PBEsol predicts that O6Pb2SSe (space group Pm, monoclinic) (+1% biaxial strain in the (010) plane) has a strain energy per atom of 0.868 meV/atom and an average in-plane stress (tensile positive) of 1.010 GPa.
SevenNet-l3i5 (machine-learned potential) gives B2 CdNd (+2% biaxial strain in the (110) plane) a strain energy per atom of 5.574 meV/atom and an average in-plane stress (tensile positive) of 1.492 GPa.